Task: estimate the rev-vdW-DF2 result for subsurface interstitial N under the Si-terminated IrSi(011) surface (axes b < a < c, the most weakly bound atom of an adsorbed layer of 5.1 N atoms/nm² (4 per cell), with the others left on the surface, most stable site 2.15 to 4.3 Å deep) (remark: the layer reconstructs the surface, and other reconstructions may be lower; a whole plane shifted sideways, so it may depend on the slab's size).
Answer: Δr_max of the host atoms (due to all N in the cell) 1.33 Å and total strain energy of the substrate in the simulation cell, arising from all its N atoms 4.95 eV

Q: What does r2SCAN on HSE06 geometries give for Sr incorporated on the Ga sublattice (SrGa) in gallium mononitride (GaN) (charge 0, spin 1/2, about Cs symmetry, nucleus: Ga with 4 N at 1.94 to 2.00 Å, 4.94 Å from the atom with the most spin) (remark: the isotropic part lacks core polarization; in a test radical the isotropic part was over 25% off the all-electron value)?
A: The ⁶⁹Ga isotropic hyperfine coupling is -5.95 MHz and the b(⁶⁹Ga) (axial hf term, A∥ = a + 2b) is 0.15 MHz.

Task: estimate the LC-ωPBE-D3(BJ)/SMD//B3LYP-D4 result for the aqueous-phase hydrolysis of the Ge-O linkage by H₃O⁺ in the Ge(OH)₃-OGe(OH)₃ cluster representing GeO₂ (1 further explicit water, etchant at 1 mol/L, associative path) (remark: this method missed its lab check; the change with temperature is unreliable; with so few waters the barrier may be far off).
Answer: per-bond log10 TST rate (rate in s⁻¹) for 1 M etchant at T = 80 °C 3.3 and per-bond log10 TST rate (rate in s⁻¹) for 1 M etchant at T = 160 °C 3.4

Task: estimate the optB88-vdW//rev-vdW-DF2 result for MoF₆ on B/Mo(110) at an B precoverage of 23.2 atoms/nm² (in-plane cell area 1.12 nm²) (remark: the same calculation in rev-vdW-DF2 missed its lab check on clean surfaces).
Answer: adsorption energy E_ads (negative = bound) -0.98 eV and change in E_ads with respect to the pristine surface (positive = less strongly bound) 1.83 eV

Q: What does rev-vdW-DF2 give for the Ru(PF₃)* ⟶ Ru* + PF₃* dissociation on the mixed Al/Ru-terminated (110) facet of RuAl (remark: this method puts whole depositions too far uphill)?
A: The reaction energy at infinite separation of the adsorbed species is -0.58 eV.

Task: estimate the ωB97M-V/SMD//B3LYP-D4 with no outer waters result for the [Cd(C₆H₄O₂)₂(H₂O)₂]²⁻ anion in water (distorted trigonal bipyramidal, singlet, ligand bound by 3 phenolic O; ligand, in any protonation state: catecholate).
Answer: HOMO energy -6.842 eV, LUMO energy (may be a diffuse state) 0.810 eV, solvation free energy (continuum model) -695.9 kJ mol⁻¹ and dipole moment about the center of mass 4.80 D

Task: estimate the r2SCAN with HSE06 band edges result for W incorporated on the Mg sublattice (WMg) in Zn₃MgSe₄ (P-43m, No. 215) (atomically ordered alloy, growth limit most favourable to defect formation, tungsten and magnesium chemical potentials of 0 and -2.03 eV, respectively, measured from the elements) (remark: the defect may not keep this charge in a larger cell; an unsure finite-size correction; not checked against measurements).
Answer: E_f(q = +4, EF = E_VBM) 0.56 eV

Task: estimate the RPBE at r2SCAN's lattice result for Ti on Hf's site next to interstitial H in HfO2 (Pca21) (charge +1, C1 symmetry, local vibrational mode: the highest of 3, mainly a stretch of O-H) (remark: rough, as the stretch pulls hard on its neighbours).
Answer: harmonic wavenumber 3378 cm-1

Task: estimate the r²SCAN result for an O atom (bonded to 1 Ga and 3 Zn; 3.01 Å from the defect) at an O vacancy holding one H (charge +1; as H on metal; the missing O was bonded to 2 In, 1 Ga and 1 Zn; nearest metals Ga at 1.7 Å, In at 2.2 Å, In at 2.5 Å, Zn at 2.5 Å and Ga at 3.2 Å) in amorphous InGaZnO_x (In/Ga/Zn molar ratio 2/1/3) (remark: such values missed their lab check; a learned potential made the glass).
Answer: C_Q(¹⁷O) -3.43 MHz and asymmetry ηQ of the quadrupole coupling tensor 0.35

Task: estimate the ωB97M-V//r2SCAN+rVV10 result for a neutral Al atom on Ga's site in clean (2×4)-reconstructed (001) surface of GaP with mixed dimers (A = 2.36 nm² per surface cell) (remark: r2SCAN+rVV10 missed its lab check).
Answer: segregation energy from the sixth atomic layer to the top atomic layer, negative if favourable 0.53 eV, segregation energy from the sixth atomic layer to the second atomic layer (a fourfold site next to one cation) (negative if favourable) 0.07 eV, segregation energy from the sixth atomic layer to the second atomic layer (a fourfold site next to two cations) (negative if favourable) 0.42 eV, segregation energy from the sixth atomic layer to the second atomic layer (a threefold site next to one cation) (negative if favourable) 0.45 eV and E_seg, 6th → 4th layer (negative if favorable) -0.07 eV

Task: estimate the B3LYP-D4/C-PCM result for the first transition state in the aqueous cleavage of the Si-O bond of Si(OH)3-OAs(OH)2 (a cluster model of arsenic-doped oxide) by OH⁻ with N(CH3)4⁺ (3 further explicit waters, etchant at 1 mol/L, its parts already together, associative path; at this point: Si-O forms and H transfer).
Answer: length of the Si–O bond to the leaving group 1.676 Å, absolute value of the imaginary frequency 660 cm-1, incipient Si–O bond length 1.896 Å and attack angle relative to the bond to the leaving group 91 degrees

Q: What does HSE06//r2SCAN+rVV10 give for the removal of one surface atom as H2O(g) on initially bare Cu2O(111), after adsorbing 2.4 HBr per nm² (1.24 nm² cell) (remark: not checked against measurements; a rebuilt layer, which a real surface needn't reach; an upper bound)?
A: The removal energy at the easiest site found, with any ligands taken from the surface is 1.07 eV.

Q: What does LAK on r2SCAN geometries give for an O atom (bonded to 4 Zn; 2.77 Å from the defect) at interstitial H (charge -1; as a hydroxyl; nearest metals Zn at 2.4 Å, Zn at 2.5 Å, Zn at 2.6 Å, Zn at 2.6 Å and Zn at 2.8 Å) in amorphous Ga-Zn oxide (Ga:Zn = 1:5) (remark: such values missed their lab check; a learned potential made the glass; it may ionize in a larger cell; metals trap two of the electrons, and in HSE06 such forms are almost never as stable as charge +1; includes a lasting rearrangement of the glass)?
A: The C_Q(¹⁷O) is 3.67 MHz.

Q: What does RPBE on r2SCAN+rVV10 geometries give for one Ca atom on substrate-free monolayer 1H-MoSe₂ with a Mo-centred vacancy including three of its first-shell Se atoms (cut from the top face) (remark: the same calculation in r2SCAN+rVV10 missed its lab check; the saddle is unconfirmed)?
A: The ETS − E_free atom for penetration through the sheet is -2.34 eV and the transition-state energy of through-layer migration, adatom on the pristine layer as reference is -1.90 eV.

Task: estimate the TASK on r2SCAN+rVV10 geometries result for a shorted FeCAP made of (001)-oriented Pca21 Hf₀.₅Zr₀.₅O₂ and (100)-oriented, oxygen-terminated IrO₂ electrodes (8 cation planes thick, ordered alloy, rutile IrO2 strained to fit the film, abrupt single-domain model, polarization counted from cubic fluorite, with 1/2 O removed for each outermost cation at its top interface, polarized away from the top interface) (remark: not checked against measurements).
Answer: normal component of the electric field within the film (negative if directed against the polarisation) -5.5 MV/cm

Q: What does r2SCAN+rVV10 with HSE06 band edges give for P incorporated on the Pb sublattice (PPb) in B1 lead monosulfide (remark: this method missed its lab check)?
A: The highest stable defect charge state is 1 e and the lowest stable defect charge state is 0.00 e.

Q: What does transition-state theory on rev-vdW-DF2//r2SCAN+rVV10 give for the etch step (*Ge)2(*SiH)Ge• + CF4(g) → (*Ge)2(*SiH)GeF + CF3(g) (the dangling bond taking F from CF4) on hydrogen-passivated Si₀.₅Ge₀.₅(100)-2×1 surface with a single H bonded to every dimer atom (simulation cell of 1.22 nm²) (remark: r2SCAN+rVV10 missed its lab check on barriers; one random arrangement of the alloy; semilocal DFT tends to lower or remove radicals' barriers)?
A: The log base 10 of the number of barrier crossings per second per open site from the gas at 25 °C and 1 Torr is -15.7, the log base 10 of the number of barrier crossings per second per open site from the gas at 250 °C and 1 Torr is -7.4, the log base 10 of the number of barrier crossings per second per open site from the gas at 600 °C and 1 Torr is -2.7, the log₁₀[k(25 °C)/s⁻¹] for reaction from the adsorbed complex is -7.8 and the log₁₀[k(250 °C)/s⁻¹] for reaction from the adsorbed complex is 1.2.

Q: What does r²SCAN give for dissolved Sn in W (Pm-3n) (remark: this method missed its lab check on differences between solutes)?
A: The equilibrium activation energy for diffusion by the vacancy mechanism, relative to its most stable site is 6.34 eV.

Q: What does HSE06 on r2SCAN geometries give for a Ga atom (neighbours O at 1.86, 1.93, 1.94, 2.04 and 2.26 Å; H at 1.85 Å; nearest metal Zn at 2.84 Å; 1.85 Å from the defect) at an O vacancy holding one H (charge 0; as H on metal; the missing O was bonded to 2 Ga; nearest metals Ga at 1.7 Å, Ga at 2.1 Å, Ga at 2.7 Å, Zn at 2.8 Å and Zn at 3.1 Å) in amorphous InGaZnO_x (In/Ga/Zn molar ratio 1/4/1) (remark: a learned potential made the glass; it may ionize in a larger cell; this form is never the stable one in HSE06)?
A: The s contribution to the local spin moment in the PAW sphere is 0.016 electrons, the p-electron spin moment of the atom within its PAW sphere is 0.021 electrons and the d-orbital spin population in the atom's PAW sphere is 0.009 electrons.

Q: What does LAK on r2SCAN geometries give for an O atom (bonded to 1 In and 2 Ga; 3.83 Å from the defect) at interstitial H (charge +1; as a hydroxyl; nearest metals Ga at 2.4 Å, Ga at 2.6 Å, Ga at 2.9 Å, Ga at 2.9 Å and In at 3.1 Å) in amorphous In-Ga-O with In:Ga = 1:5 (remark: such values missed their lab check; a learned potential made the glass; includes a lasting rearrangement of the glass)?
A: The C_Q(¹⁷O) is 3.74 MHz.

Task: estimate the HSE06 ΔSCF result for an O atom (bonded to 3 Zn at 1.97 to 2.08 Å and 1 Hf at 2.12 Å; 2.9 Å from the defect's centre; 0.7 Å into the amorphous InGaZn4O7 from the interface) at an O vacancy (charge +2; 2.7 Å into the amorphous InGaZn4O7 from the interface) in a stack of amorphous HfO2 on amorphous InGaZn4O7 (remark: atoms' shifts narrowly missed their lab check; one small model of the interface; includes a wider rearrangement of the stack).
Answer: O 1s chemical shift relative to the same atom in the absence of the defect 0.61 eV

Task: estimate the transition-state theory on r2SCAN+rVV10 result for the reaction Si-Si + CH3OH → Si-OCH3 + H-Si of one molecule with one Si-Si bond in silicon (amorphous, hydrogenated, 10 at.% H, cell formula H₁₂Si₁₀₈) (single bond picked as typical, 2.29 Å, attacked Si with 2 H and 2 Si, leaving Si with 4 Si, bond angles to it 101°, 103° and 132°) (remark: not checked against measurements; a learned potential made the glass; other bonds change too; the highest of 2 saddles; the attacked bond doesn't fully break; a higher saddle may lie on the way; no tunnelling or back reaction).
Answer: lg A at 25 °C (prefactor A in s⁻¹, incl. ZPVE contribution) 15.9, log10 of the reaction rate constant k in s⁻¹ at 400 °C, starting from the molecular precursor state beside the bond 1.4, lg A at 400 °C (prefactor A in s⁻¹, incl. ZPVE contribution) 14.3, log10 of the reaction rate constant k in s⁻¹ at 900 °C, starting from the molecular precursor state beside the bond 6.4 and lg A at 900 °C (prefactor A in s⁻¹, incl. ZPVE contribution) 13.9

Task: estimate the r2SCAN+rVV10 result for the reaction I(g) → I(surface) on I/ZrN(100) with 2.4 I atoms nm⁻² adsorbed on the originally clean surface (surface area of 0.84 nm² per cell) (remark: not checked against measurements).
Answer: coverage-averaged reaction energy, 0 → this coverage -3.74 eV

Task: estimate the HSE result for W on In's site in InGaZnO4 (P2/m) (Ga and Zn ordered in rows, charge +2, spin 1/2, on the In site with 6 O at a mean 2.19 Å, about Ci symmetry, nucleus: Ga with 5 O at 1.86 to 2.11 Å, 3.64 Å from the atom with the most spin, mean of 2 alike) (remark: sensitive to the k-mesh; the isotropic part lacks core polarization).
Answer: gallium-69 hyperfine parameter along the principal axis of weakest coupling 27.2 MHz, ⁶⁹Ga A-tensor eigenvalue of intermediate magnitude 27.3 MHz and ⁶⁹Ga A-tensor eigenvalue of largest magnitude 31.6 MHz

Task: estimate the ωB97M-V/SMD//B3LYP-D4 with 12 explicit outer waters plus a DLPNO-CCSD(T) correction found without them result for the half-cell reaction [SbOF₃(OH)₂]²⁻(aq) + 2 H⁺(aq) + 2 e⁻ ⇌ [SbF₃(OH)₂]²⁻(aq) + H₂O in water (remark: the method's mean absolute error on like measurements is 0.08 V; a structure keeps a stray imaginary mode).
Answer: standard reduction potential E° versus the standard hydrogen electrode 0.46 V

Q: What does r²SCAN give for S-doped Au Σ5 (210)[001] symmetric tilt grain boundary (fcc) (substitutional at the most open Au site, one solute per 0.76 nm²) (remark: this method missed its lab check)?
A: The solute binding energy relative to a substitutional site in bulk Au, negative if bound is -0.57 eV.

Q: What does transition-state theory on r2SCAN+rVV10 give for the reaction Mg-O + NH3 → Mg-NH2 + H-O of one molecule with one Mg-O bond in non-crystalline MgSiO₃ (at one typical 2.19 Å bond of the attacked MgO6 unit, leaving-group O attached to 1 Si and 3 Mg, its other bonds at 90°, 90° and 99° to this one) (remark: not checked against measurements; a learned potential made the glass; other bonds change too; the search is unsure in glasses with a metal; includes the molecule's move from another atom, where it may react more easily; leaves out any barrier to the bond's final parting; a higher saddle may lie on the way; no tunnelling or back reaction)?
A: The log10 of the reaction rate constant k in s⁻¹ at 400 °C, starting from the molecular precursor state beside the bond is -7.4 and the log10 of the reaction rate constant k in s⁻¹ at 900 °C, starting from the molecular precursor state beside the bond is 1.4.

Q: What does HSE give for Pca2₁ ZrO₂ with 3.12% V on cation sites and 1.56% N on anion sites (zero stress, single Zr₃₁VO₆₃N SQS, single domain, axis 1 ∥ long axis, axis 3 ∥ P (fluorite reference)) (remark: not checked against measurements; functionals disagree widely)?
A: The piezoelectric tensor component e33 is -1.43 C/m².

Q: What does transition-state theory with Eckart tunneling on r2SCAN-D4//ωB97X-D3(BJ) give for the gas-phase reaction CH3CH2OH + SiCl(OSiH3)3 → HCl + Si(OSiH3)3(OCH2CH3) (second reactant: a molecular model of a chloride; surface modeled: silica) (remark: not checked against measurements)?
A: The log10 k at 100 °C (high-pressure limit, k in cm³ molecule⁻¹ s⁻¹) is -23.5, the log10 k at 200 °C (high-pressure limit, k in cm³ molecule⁻¹ s⁻¹) is -22.0, the log10 k at 300 °C (high-pressure limit, k in cm³ molecule⁻¹ s⁻¹) is -20.9 and the log10 k at 400 °C (high-pressure limit, k in cm³ molecule⁻¹ s⁻¹) is -20.2.

Task: estimate the HSE06-D3(BJ)//r2SCAN+rVV10 result for the reaction Al(CH3)2* → AlCH3* + CH3* (decomposition of an adsorbed fragment; the group's CH3 moves to a surface Al atom that is bonded to its site, and its Al atom bonds to a surface As atom that is two bonds from its site) at two bonded surface atoms (Al-CH3 and As-Al(CH3)2) on otherwise uncovered (110) surface of AlAs (A = 1.36 nm² per surface cell) (remark: r2SCAN+rVV10 missed its lab check on barriers; the surface rearranged as it relaxed).
Answer: forward barrier, highest climb from a minimum to a saddle point 0.37 eV and energy barrier of the reverse step 0.38 eV

Task: estimate the HSE result for substitutional N on an O site near the amorphous Al₂O₃/amorphous In₃GaZn₂O₈ interface (6.9 Å into the amorphous In3GaZn2O8 from interface 1, at a site bonded to 1 Ga + 1 In + 2 Zn, Fermi level at the VBM of amorphous In3GaZn2O8, against N2 molecules and O2 molecules) (remark: one site in one model; includes a wider rearrangement of the stack; not converged with the cell's size; not checked against measurements).
Answer: formation energy (q = +5) -4.45 eV, formation energy (q = +3) -1.23 eV, formation energy (q = +2) 0.62 eV and formation energy (q = +1) 2.56 eV

Task: estimate the PBEsol ΔSCF on HSE06 geometries result for a Ga atom (bonded to 1 O at 1.89 Å and 3 N at 1.95 to 1.96 Å; 2.3 Å from the defect's centre; 0.7 Å into the GaN from the interface at the Ga face (0001) of GaN) at interstitial H (charge +1; 2.2 Å into the GaN from the interface at the Ga face (0001) of GaN) in a stack of Al₂O₃ on (0001)-oriented GaN (remark: atoms' shifts narrowly missed their lab check; one small model of the interface; the glass has partly ordered).
Answer: Ga 2p XPS chemical shift relative to the average binding energy inside defect-free GaN 0.76 eV, Ga 2p ΔBE (initial-state part, ref. mean BE inside GaN without the defect) 0.49 eV and total Ga 2p BE shift minus its initial-state part (ref. mean line inside defect-free GaN) 0.27 eV